Calculations on In₄Au(100) (space group C2/m) (6.1 Å film) with PBEsol yield a work function of 4.0 eV.

With PBE, we obtain for ordered Ta₀.₅Nb₀.₅P(010) (space group Imm2) (10.0 Å film) a work function of 4.7 eV.

With PBEsol, we obtain for the (110) surface of Nb2WMo2 (space group C2/m) (4.2 Å film) a work function of 4.3 eV.

Calculations on TlCu₂Se₂(101) (space group I4/mmm) (11.0 Å film) with PBEsol yield a work function of 5.2 eV.